Simulation summary

We ran r²SCAN on tetragonal AlCdCu<sub>2</sub>Y (space group #107) (at p = 5 GPa) and found that its volume per atom is 18 Å^3/atom.
When C5H7N3O3 (space group P21/c) is calculated with rMGGAC, the calculated E<sub>gap</sub> is 2.4 eV.